Computed values

cubic LiCdPtSn (F-43m, No. 216) by PET-MAD-S 1.6 (machine-learned potential) -> formation energy per atom -0.52 eV/atom
TiSiC2 (P3m1), +2% biaxial strain in the (0001) plane, other dimensions held by DFT-PBEsol -> lowest zone-centre optic mode frequency (negative when imaginary) 107.7 cm-1, mean clamped-ion dielectric constant 12.80, orientationally averaged refractive index in the long-wavelength limit 3.578
Sc2Ge2Se5 (P-3m1) by rVV10 -> formation energy per atom -1.01 eV/atom
orthorhombic HfSiO4 (hafnium orthosilicate) (Ima2, No. 46) by DFT-PBE -> lattice parameter along the a axis 5.587 Å, unit-cell parameter b 10.07 Å, c-axis lattice parameter 10.85 Å, calculated density 2.942 g/cm3, ⟨dNN⟩ 1.729 Å, d_min(Hf–first shell) 1.917 Å [experimental value: HfSiO4 (hafnon (zircon type), I41/amd): density 6.97 g/cm³]
Zr3Se5S, sheet by HSE03 -> ionization potential (IP) 6.13 eV
CdNaAgSnSe4 (C2), at 2 GPa by DFT-PBE -> conduction-band effective mass 0.17 m_0
Ge4SnSiN8 (R3m), -0.5% biaxial strain in the (0001) plane by PET-OMat-S+D3(BJ) (machine-learned potential) -> strain energy 0.920 meV per atom, mean in-plane stress σ∥ (positive = tensile) -2.885 GPa
orthorhombic Co7Ni (Pmm2, No. 25), (001)-plane biaxial strain: +1.5% by PET-OMat-S (machine-learned potential) -> strain energy 4.972 meV per atom, mean in-plane stress σ∥ (positive = tensile) 4.854 GPa